| formula | case | theory | remark | mean Cl-Ga ICOHP (added Cl bonded to 1 Ga) [eV] | mean Cl-Ga bond order ICOBI (added Cl bonded to 1 Ga) |
|---|---|---|---|---|---|
| GaN(10-10), with one OH on each top Ga and one H on each top N, after adsorbing 6.1 HCl per nm² | 0.99 nm² cell | r2SCAN+rVV10 | a rebuilt layer, which a real surface needn't reach; from a provisional projection | -6.69 | 0.84 |